Simulation summary

| compound | space group | system | method | remark | result |
|---|---|---|---|---|---|
| hexagonal La2O3 | P-3m1 | F on O's site next to a vacancy of O, charge -2, spin 3/2, on the O site with 6 La at a mean 2.73 Å and the O site with 4 La at a mean 2.39 Å, about Cs symmetry, nucleus: La with 6 O at 2.40 to 3.05 Å, 3.76 Å from the atom with the most spin | r2SCAN on HSE06 geometries | the ground state is unsure | Voronoi spin population of the atom 0.365 electrons |
| 4H-SiC | P63mc, no. 186 | gold-on-silicon substitution, 4H polytype, charge -1, spin 1, on the hexagonal site of Si, about Cs symmetry, nucleus: Si with 4 C at 1.82 to 1.89 Å, 3.16 Å from the atom with the most spin | HSE06 | the ground state is unsure | Voronoi spin population of the atom 0.002 electrons; integrated s spin density inside the atomic PAW sphere -0.002 electrons; l = 1 component of the spin population in the atom's PAW sphere -0.004 electrons; Nd↑ − Nd↓ in the atom's PAW sphere 0.005 electrons |
| ordered Hf0.5Zr0.5O2 | Pc, no. 7 | silver-on-hafnium substitution, polar orthorhombic phase, Hf and Zr in alternate (001) planes, charge +1, spin 1, about C1 symmetry, nucleus: Ag with 5 O at 1.98 to 2.52 Å, part of the defect, 2.52 Å from the atom with the most spin | PBEsol on HSE06 geometries | a lower, rearranged state exists | Voronoi spin population of the atom 0.119 electrons |
| HfSiO4 | I41/amd | Al on Si's site next to Ti on Hf's site, charge 0, spin 1/2, about Cs symmetry, nucleus: Si with 4 O at 1.61 to 1.64 Å, 3.88 Å from the atom with the most spin | HSE06 | - | Voronoi spin population of the atom 0.000 electrons |